Task: estimate the SCAN+rVV10 result for the (101) surface of MgTi (space group P4/nmm) (10.9 Å film) (remark: doubtful: it includes the strain energy of another functional's geometry).
Answer: surface energy 1.56 J/m2

Task: estimate the r²SCAN result for the (110) surface of NbIr5Ga4 (space group P4/mmm) (8.3 Å film).
Answer: surface energy 1.93 J/m2

Task: estimate the HISS result for the (0001) facet of Fe6Ga (space group R-3m) (5.7 Å film) (remark: doubtful: it includes the strain energy of another functional's geometry).
Answer: surface energy 2.37 J/m2

Q: What does GGA-PBEsol give for the (11-20) facet of ordered Mg0.5Zn0.5S (space group P3m1) (7.8 Å film)?
A: The surface energy is 0.50 J/m2.

Q: What does TM give for the (110) facet of CoFe (space group Pm-3m) (5.9 Å film) (remark: doubtful: it includes the strain energy of another functional's geometry)?
A: The surface energy is 3.00 J/m2.

Task: estimate the MS-PBEl result for the (101) facet of Ti4TaAl5 (space group P4/mmm) (8.3 Å film) (remark: doubtful: it includes the strain energy of another functional's geometry).
Answer: surface energy 2.15 J/m2

Task: estimate the EAM (force field) result for the (110) surface of FeCo4Al5 (space group P4/mmm) (6.0 Å film).
Answer: surface energy 1.36 J/m2

Task: estimate the SevenNet-l3i5 (machine-learned potential) result for the (010) facet of OsBiSe (space group P2_1/c) (12.8 Å film).
Answer: surface energy 0.70 J/m2

Q: What does r²SCAN give for the (001) surface of FrCdI3 (space group C2/m) (6.1 Å film)?
A: The surface energy is 0.06 J/m2.

Q: What does r²SCAN give for the (11-20) surface of Eu2PBr (space group R-3m) (6.3 Å film) (remark: doubtful: it includes the strain energy of another functional's geometry)?
A: The surface energy is 0.88 J/m2.

Q: What does MACE-MPA-0 (machine-learned potential) give for the (11-20) facet of YMn2Si (space group R3m) (9.6 Å film)?
A: The surface energy is 1.70 J/m2.

Task: estimate the r2SCAN+rVV10 result for the (100) facet of MgScZr (space group P4/nmm) (8.0 Å film) (remark: doubtful: it includes the strain energy of another functional's geometry).
Answer: surface energy 1.54 J/m2

Task: estimate the HISS result for the (10-11) facet of SrAg2Te2 (space group P-3m1) (3.5 Å film) (remark: doubtful: it includes the strain energy of another functional's geometry).
Answer: surface energy 0.28 J/m2

Q: What does vdW-DF2 give for the (11-20) surface of InAl3P2Sb2 (space group R3m) (4.2 Å film) (remark: doubtful: it includes the strain energy of another functional's geometry)?
A: The surface energy is 0.43 J/m2.

Task: estimate the HSE result for the (110) facet of Hf2Zr3C2N3 (space group I4/mmm) (9.2 Å film) (remark: doubtful: it includes the strain energy of another functional's geometry).
Answer: surface energy 1.59 J/m2

Task: estimate the GGA-PBEsol result for the (010) facet of LaMoO4 (space group C2/c) (5.7 Å film).
Answer: surface energy 0.95 J/m2

Q: What does AM05 give for the (100) surface of Ga4NPAs2 (space group I-42m) (13.3 Å film) (remark: doubtful: it includes the strain energy of another functional's geometry)?
A: The surface energy is 1.15 J/m2.

Q: What does r²SCAN give for the (010) facet of Mg2Cd2S3Se (space group Cm) (10.3 Å film)?
A: The surface energy is 0.49 J/m2.

Task: estimate the DFT-LDA result for the (100) facet of BaAgGaGe2 (space group I-4m2) (4.6 Å film).
Answer: surface energy 0.92 J/m2

Task: estimate the r²SCAN result for the (100) facet of rutile VO2 (11.3 Å film).
Answer: surface energy 0.73 J/m2

Task: estimate the r2SCAN+rVV10 result for the (100) surface of CaRu2GeAs (space group I4mm) (8.4 Å film) (remark: doubtful: it includes the strain energy of another functional's geometry).
Answer: surface energy 1.93 J/m2

Task: estimate the GGA-PBEsol result for the (100) facet of MgPtIn4 (space group I4/mcm) (3.4 Å film).
Answer: surface energy 0.78 J/m2

Q: What does r²SCAN give for the (11-20) facet of Au2SbTe (space group R-3m) (8.1 Å film)?
A: The surface energy is 0.53 J/m2.

Task: estimate the r²SCAN result for the (11-20) surface of NbPtCu (space group P-6m2) (10.8 Å film).
Answer: surface energy 2.40 J/m2